Computed values

[r2SCAN] InAl2P3 (Pmn21): bulk modulus = 83 GPa
[EAM (force field)] Ti2AgAl8 (P4/mmm, tetragonal): bulk modulus = 72 GPa